Calculated properties

cubic PbTiNi4O8 (#216) (cell parameters taken from Ni4TiGeO8) was studied in RPBE (remark: doubtful), where its DOS near E_F (about ±0.4 eV) equals 0.236 states/eV per atom and its spin polarization around the Fermi energy equals 29.44 %.
B2 CoTi (#221) was studied in PBEsol, where its DOS near E_F (about ±0.2 eV) equals 1.044 states/eV per atom, its average Fermi velocity equals 3.225 10⁵ m/s, its spin polarization around the Fermi energy equals 17.27 % and its largest local spin magnetic moment μ_spin equals 0.753 μB.